Computed values

Within GGA-PBEsol, Pb2ZrTiO6 (P4/mmm) is found to have a formation energy of -2.45 eV/atom.

Within r²SCAN, MoRu8 (I4/mmm) (remark: doubtful: it includes the strain energy of another functional's geometry) is found to have a formation energy of 0.11 eV/atom.

rhombohedral Ni3CoSrO8 (R-3m) was studied in HSE, where its formation energy equals -1.29 eV/atom.

Within WC, tetragonal SnLi2MgS4 (I-42m) is found to have a formation energy of -1.09 eV/atom.